DFT results

Q: What does phonons alone in PBEsol, at 300 K give for LaZn5 (space group P6/mmm)?
A: The electron MFP at 300 K is 6.5 nm.

Task: estimate the phonons alone in PBEsol, at 300 K result for WB2 (space group Pmmn).
Answer: electron MFP at 300 K 23.1 nm